DFT results

According to DFT-LDA, an isolated sheet of rhombohedral GeCrTe<sub>3</sub> (space group R-3, #148) (2 layers) has an electron effective mass of 0.70 m_0.